Simulation summary

Calculations on Si-site Au (Au_{Si}) in β-N₄Si₃ (charge -2, spin 1/2, about C1 symmetry, nucleus: N with 2 Si at 1.65 Å and 1 Au at 2.06 Å, 2.06 Å from the atom with the most spin) with DD-PBE0 on HSE06 geometries yield an isotropic part of the nitrogen-14 hyperfine tensor of 4.92 MHz, a ¹⁴N anisotropic hyperfine constant b (A∥ = a + 2b) of 3.50 MHz, a ¹⁴N NQCC of -1.27 MHz and a net unpaired spin inside the atomic Voronoi polyhedron of 0.061 electrons.
With harmonic transition-state theory on RPBE//rev-vdW-DF2, we obtain for Mo–CH₂CHCH bond cleavage in adsorbed Mo(CH₂CHCH), giving Mo* + CH₂CHCH*, on Mo(110) a log10 kf(200 °C) in s⁻¹ of 8.9, a log10 kf(300 °C) in s⁻¹ of 9.5, a log10 kf(400 °C) in s⁻¹ of 9.9 and a log10 of the reverse rate coefficient in s⁻¹ per surface site at 300 °C, for unit coverages of the reacting species of 6.9.